First-principles data

Formula; System; Theory; Remark; Increase in s-electron count within the atomic sphere relative to the same atom without the defect
low-density amorphous InGaZnO₄ (5.53 g/cm³); "In atom (with a share of the trapped electrons; neighbours O at 2.08, 2.27 and 2.52 Å; nearest metal Ga at 2.68 Å; 3.38 Å from the defect) at an O vacancy holding one H (charge -1; as H on metal; the missing O was bonded to 2 In, 1 Ga and 1 Zn; nearest metals Zn at 1.9 Å, Ga at 2.0 Å, In at 2.6 Å, In at 2.8 Å and Ga at 3.2 Å)"; r2SCAN; "a learned potential made the glass; metals trap two of the electrons, and in HSE06 such forms are almost never as stable as charge +1"; 0.26